- a single Al adatom on Al(111) with Ti in a quarter of its top layer: r2SCAN+rVV10 (remark: the added element's arrangement is assumed) shortest distance to an Al atom at the transition state of the lowest-barrier hop 2.62 angstrom, elevation above the unadsorbed surface's outermost atom at the activated state of the easiest hop 1.92 angstrom, absolute value of the Hirshfeld-projected spin moment on the adatom, easiest-hop TS 0.00 μB